cesium scandium molybdate (P-3m1) was studied in r2SCAN meta-GGA, where its density-of-states mass of conduction electrons equals 2.4 m_0, its CB effective density of states at 300 K equals 9.1e+19 cm^-3, its energy separation to the next conduction band equals 0.00 eV, its valence-band hole effective mass equals 4.1 m_0, its hole DOS effective mass equals 8.4 m_0 and its NV (300 K) equals 6.1e+20 cm^-3. Within r2SCAN+rVV10, BaMgGeS4 (Fdd2) is found to have a density-of-states mass of conduction electrons of 1.3 m_0, a CB effective density of states at 300 K of 3.5e+19 cm^-3, an energy separation to the next conduction band of 0.38 eV, a valence-band hole effective mass of 2.3 m_0, a hole DOS effective mass of 4.0 m_0 and a NV (300 K) of 2e+20 cm^-3. Within r2SCAN+rVV10, HgIn2NpCl6 (R3) is found to have a density-of-states mass of conduction electrons of 16 m_0, a CB effective density of states at 300 K of 1.6e+21 cm^-3, a separation between the lowest conduction band and the next one of the same spin of 0.01 eV, an energy separation to the opposite-spin conduction band minimum of 0.49 eV, a valence-band hole effective mass of 2.8 m_0 and a hole DOS effective mass of 2.7 m_0. Cs2Li2GeO4 (P-1) was studied in r2SCAN meta-GGA, where its density-of-states mass of conduction electrons equals 0.43 m_0, its CB effective density of states at 300 K equals 7.1e+18 cm^-3, its energy separation to the next conduction band equals 1.10 eV, its valence-band hole effective mass equals 5.7 m_0, its hole DOS effective mass equals 6.9 m_0 and its NV (300 K) equals 4.6e+20 cm^-3. Within r2SCAN meta-GGA, BaAg(SeO3)2 (C2/c) is found to have a density-of-states mass of conduction electrons of 8.1 m_0, a CB effective density of states at 300 K of 5.8e+20 cm^-3, a separation between the lowest conduction band and the next one of the same spin of 0.00 eV, a valence-band hole effective mass of 15 m_0, a hole DOS effective mass of 11 m_0 and a NV (300 K) of 9e+20 cm^-3. Within r2SCAN meta-GGA, SrCa2SbN (P4/mmm) is found to have a density-of-states mass of conduction electrons of 0.47 m_0, a CB effective density of states at 300 K of 8e+18 cm^-3, an energy separation to the next conduction band of 0.00 eV, a valence-band hole effective mass of 0.29 m_0, a hole DOS effective mass of 0.32 m_0 and a NV (300 K) of 4.6e+18 cm^-3. Within r2SCAN+rVV10, C18H32MnN2O8P2 (P-1) is found to have a density-of-states mass of conduction electrons of 8.3 m_0, a CB effective density of states at 300 K of 6e+20 cm^-3, a separation between the lowest conduction band and the next one of the same spin of 1.09 eV, an energy separation to the opposite-spin conduction band minimum of 0.02 eV, a valence-band hole effective mass of 41 m_0 and a hole DOS effective mass of 9.4 m_0. C24H24N2O8 (P-1) was studied in r2SCAN+rVV10, where its density-of-states mass of conduction electrons equals 4.6 m_0, its CB effective density of states at 300 K equals 2.5e+20 cm^-3, its energy separation to the next conduction band equals 0.43 eV, its valence-band hole effective mass equals 6.3 m_0, its hole DOS effective mass equals 5.9 m_0 and its NV (300 K) equals 3.6e+20 cm^-3. Within r2SCAN+rVV10, ordered Cs0.5K0.5FeS2 (C2) is found to have a density-of-states mass of conduction electrons of 4.7 m_0, a CB effective density of states at 300 K of 2.6e+20 cm^-3, a separation between the lowest conduction band and the next one of the same spin of 0.05 eV, an energy separation to the opposite-spin conduction band minimum of 0.01 eV, a valence-band hole effective mass of 1.3 m_0 and a hole DOS effective mass of 1.4 m_0. MgRh2SnO6 (R3) was studied in r2SCAN meta-GGA, where its density-of-states mass of conduction electrons equals 3.6 m_0, its CB effective density of states at 300 K equals 1.7e+20 cm^-3, its energy separation to the next conduction band equals 0.52 eV, its valence-band hole effective mass equals 3.6 m_0, its hole DOS effective mass equals 11 m_0 and its NV (300 K) equals 9.5e+20 cm^-3. Within r2SCAN meta-GGA, ZnSeO4 (I-4) is found to have a density-of-states mass of conduction electrons of 0.57 m_0, a CB effective density of states at 300 K of 1.1e+19 cm^-3, an energy separation to the next conduction band of 4.13 eV, a valence-band hole effective mass of 6.4 m_0, a hole DOS effective mass of 17 m_0 and a NV (300 K) of 1.7e+21 cm^-3. Within r2SCAN meta-GGA, AgSnF5 (C2/c) is found to have a density-of-states mass of conduction electrons of 0.53 m_0, a CB effective density of states at 300 K of 9.7e+18 cm^-3, an energy separation to the next conduction band of 2.71 eV, a valence-band hole effective mass of 14 m_0, a hole DOS effective mass of 15 m_0 and a NV (300 K) of 1.5e+21 cm^-3.